{"formula": "(112̄2) Sc₂Ga₄O₉ surface", "sg": "P6₃/mcm, #193", "xc": "DFT-r2SCAN", "ionization potential [eV]": 7.23}
{"formula": "CsMoReO7", "sg": "Cc", "case": "(010) surface", "xc": "r²SCAN+U+rVV10", "ionization potential [eV]": 7.02}
{"formula": "(110) TlGaSe₂ surface", "sg": "I4/mcm, #140", "xc": "r²SCAN+rVV10", "ionization potential [eV]": 4.68}
{"formula": "(101̄0) NaTaSe₂ surface", "sg": "P6₃/mmc, #194", "xc": "DFT-r2SCAN", "ionization potential [eV]": 3.87}
{"formula": "ZnBeAlPN4", "sg": "Pna21", "case": "(210) surface", "xc": "DFT-r2SCAN", "ionization potential [eV]": 5.19}
{"formula": "wulfenite (PbMoO₄)", "sg": "I4₁/a, #88", "case": "(101) slab", "xc": "r²SCAN+U", "ionization potential [eV]": 6.19}
{"formula": "(100) Cs₂K₃Mg₄F₁₃ surface", "sg": "I4/mmm, #139", "xc": "r²SCAN+rVV10", "ionization potential [eV]": 6.57}
{"formula": "(100) K₂HgCdF₆ surface", "sg": "P2₁/c, #14", "xc": "r²SCAN+rVV10", "ionization potential [eV]": 7.07}
{"formula": "(001) LuCu₃O₆ surface", "sg": "C2/m, #12", "xc": "r²SCAN+U+rVV10", "ionization potential [eV]": 6.45}
{"formula": "(010) CaBiO₂Cl surface", "sg": "Cmcm, #63", "xc": "r²SCAN+rVV10", "ionization potential [eV]": 6.41}
{"formula": "ZrOSe", "sg": "P4/nmm", "case": "(001) surface", "xc": "r²SCAN+rVV10", "ionization potential [eV]": 6.51}
{"formula": "Ag2AlTe3", "sg": "Cc", "case": "(010) surface", "xc": "DFT-r2SCAN", "ionization potential [eV]": 4.47}